Computed values

4H-CSi, C interstitial paired with O at an interstitial site (C_i–O_i), 4H polytype, charge -1, Cs symmetry, local vibrational mode: the 3rd highest of 5 found about its light atoms, shared by the defect's C and O | r²SCAN (remark: may lie within the host's longitudinal optical band) | mode kinetic energy fraction on the defect C 0.37 | mode kinetic energy fraction on the defect O 0.37 | normalized kinetic energy distribution (KED) weight of the C atom contributing most to the mode out of 3 nearby 0.07 | normalized kinetic energy distribution (KED) weight of the C atom contributing 2nd most to the mode out of 3 nearby 0.05 | squared amplitude of the normalized mass-weighted eigenvector on a nearby C atom (3rd largest value among 3 such atoms) 0.05 | angle between the c axis and the displacement of the defect C atom 28 degrees
wurtzite GaN, B replacing Ga paired with Li replacing Ga (B_Ga–Li_Ga), charge -2, C1 symmetry, local vibrational mode: the 4th highest of 8 found about its light atoms, mostly of atoms other than the defect's B, in a phonon gap | r²SCAN (remark: further local modes may be missing) | modal KE fraction (N neighbour, 1.72 Å from defect B) 0.04
CuAu-type In0.5Ga0.5As, Si replacing Ga paired with the As vacancy (Si_Ga–V_As), In and Ga in alternate (001) planes (the real alloy is mostly random), charge 0, Cs symmetry, local vibrational mode: the 3rd highest of 3 | r²SCAN (remark: may lie within the host's longitudinal optical band) | mode kinetic energy fraction on the defect Si 0.60 | modal KE fraction (As neighbour, 2.45 Å from defect Si) 0.10 | proportion of the vibrational mode's kinetic energy carried by an As neighbour 2.48 Å away from the Si of the defect (greater share of 2 such neighbours) 0.09 | mode kinetic energy fraction on As at 2.48 Å from the defect Si atom (lower value of 2 such neighbors) 0.09 | angle between the c axis and the displacement of the defect Si atom 49 degrees
cubic AsB in No. 216, Si replacing As paired with H at an interstitial site (Si_As–H_i), charge 0, Cs symmetry, local vibrational mode: the 2nd highest of 9 | r²SCAN | mode kinetic energy fraction on the defect H 0.70 | kinetic energy distribution (KED) fraction for one boron atom 1.22 Å from the defect's hydrogen 0.23 | mode kinetic energy fraction on the defect Si 0.06 | angular deviation from ⟨100⟩ of the motion of the hydrogen atom in the defect 24 degrees
hafnon (HfO4Si), antisite Si on the Hf sublattice paired with antisite Si on the Hf sublattice (Si_Hf–Si_Hf), charge +2, C1 symmetry, local vibrational mode: the 4th highest of 4 found about its light atoms, in a phonon gap | r²SCAN (remark: further local modes may be missing; may lie within the host's longitudinal optical band) | modal KE fraction (O neighbour, 1.68 Å from defect Si) 0.02 | angle between the c axis and the displacement of one of the two Si atoms in the defect 42 degrees
ZB InP, C replacing P paired with Se replacing P (C_P–Se_P), charge 0, Cs symmetry, local vibrational mode: the 2nd highest of 3 | r²SCAN | mode kinetic energy fraction on the defect C 0.95 | modal KE fraction (In neighbour, 2.23 Å from defect C) 0.02 | angular deviation from ⟨110⟩ of the motion of the carbon atom in the defect 1 degrees
beta-N4Si3 in No. 176, Ge replacing Si paired with antisite Si on the N sublattice (Ge_Si–Si_N), charge +2, Cs symmetry, local vibrational mode: the highest of 3, mainly a stretch of N-Si | r²SCAN (remark: may lie within the host's longitudinal optical band) | modal KE fraction (N neighbour, 1.67 Å from defect Si) 0.66 | mode kinetic energy fraction on the defect Si 0.12
B4 OZn, Ag replacing Zn paired with Si replacing Zn (Ag_Zn–Si_Zn), charge +2, C1 symmetry, local vibrational mode: the highest of 4, mainly a stretch of O-Si | r²SCAN | modal KE fraction (O neighbour, 1.63 Å from defect Si) 0.55 | mode kinetic energy fraction on the defect Si 0.42 | angle between the c axis and the displacement of the defect Si atom 69 degrees
zinc-blende GaAs in F-43m, As on Ga's site next to B on Ga's site, charge +2, Cs symmetry, local vibrational mode: the 3rd highest of 3 | r²SCAN | mode kinetic energy fraction on the defect B 0.93 | modal KE fraction (As neighbour, 2.19 Å from defect B) 0.02 | angular deviation from ⟨110⟩ of the motion of the boron atom in the defect 9 degrees
beta-Ga2O3 in C2/m, interstitial O next to interstitial O, charge 0, at a 3-fold site of O, C1 but nearly Cs symmetry, local vibrational mode: the 2nd highest of 2, mainly a stretch of O-O | r²SCAN | normalised kinetic energy distribution (KED) weight in the mode for a neighbouring O atom 1.47 Å away from the defect's O 0.54 | E_kin(atom)/E_kin(mode) for the other of the two O atoms in the defect 0.42
zinc blende TeZn, Al replacing Zn paired with Al replacing Zn (Al_Zn–Al_Zn), charge 0, Cs symmetry, local vibrational mode: the 5th highest of 5, shared by the defect's Al and Al | r²SCAN | E_kin(atom)/E_kin(mode) for the other of the two Al atoms in the defect 0.48 | fractional contribution of one of the defect's two aluminum atoms to the kinetic energy of the mode 0.20 | kinetic energy distribution (KED) fraction for one tellurium atom 2.73 Å from the defect's aluminum 0.08 | fraction of the mode's kinetic energy on a Te atom 2.66 Å from the defect's Al atom (larger fraction of 2 such atoms) 0.02 | kinetic energy fraction of the mode localized on the smaller contributor of the 2 Te neighbors at 2.66 Å from the defect Al 0.02 | angular deviation from ⟨100⟩ of the motion of the other atom of the defect's aluminum pair 6 degrees
tetragonal rutile O2Sn, F replacing O paired with N replacing O (F_O–N_O), charge 0, C2v symmetry, local vibrational mode: the 3rd highest of 3, in a phonon gap | r²SCAN | mode kinetic energy fraction on the defect F 0.79 | angle between the c axis and the displacement of the defect F atom 90 degrees
diamond-cubic Ge, Al at a substitutional site paired with F at an interstitial site (Al_Ge–F_i), at the measured lattice, charge -2, C3v symmetry, local vibrational mode: the highest of 2, mainly a stretch of Al-F | r²SCAN | mode kinetic energy fraction on the defect F 0.56 | mode kinetic energy fraction on the defect Al 0.42 | angular deviation from ⟨111⟩ of the motion of the fluorine atom in the defect 0 degrees
bixbyite In2O3, Al replacing In paired with Mo replacing In (Al_In–Mo_In), charge +3, C1 symmetry, local vibrational mode: the highest of 3 found about its light atoms, mostly of atoms other than the defect's Al | r²SCAN (remark: the structure may be metastable in r2SCAN; further local modes may be missing; may lie within the host's longitudinal optical band) | modal KE fraction (O neighbour, 1.86 Å from defect Al) 0.57 | fraction of the mode's kinetic energy on a nearby O atom 0.08 | modal KE fraction (O neighbour, 1.96 Å from defect Al) 0.07 | modal KE fraction (O neighbour, 1.98 Å from defect Al) 0.06 | mode kinetic energy fraction on the defect Al 0.04
sinoite (N2OSi2), C replacing N paired with antisite N on the O sublattice (C_N–N_O), charge +2, C1 symmetry, local vibrational mode: the 2nd highest of 2, mainly a stretch of Si-N, in a phonon gap | r²SCAN (remark: may lie within the host's longitudinal optical band) | mode kinetic energy fraction on the defect N 0.46 | kinetic energy distribution (KED) fraction for one silicon atom 1.77 Å from the defect's nitrogen 0.21 | mode kinetic energy fraction on the defect C 0.05 | kinetic energy distribution (KED) fraction for one silicon atom 1.86 Å from the defect's nitrogen 0.03
zinc blende Si0.5Ge0.5, P replacing Si paired with F at an interstitial site (P_Si–F_i), an ordered alloy, charge 0, Cs symmetry, local vibrational mode: the 7th highest of 7, in a phonon gap | r²SCAN | mode kinetic energy fraction on the defect F 0.63 | mode kinetic energy fraction on the larger contributor of 2 nearby Ge atoms 0.07 | squared amplitude of the normalized mass-weighted eigenvector on a nearby Ge atom (smaller value of 2 such atoms) 0.06 | angular deviation from ⟨110⟩ of the motion of the fluorine atom in the defect 11 degrees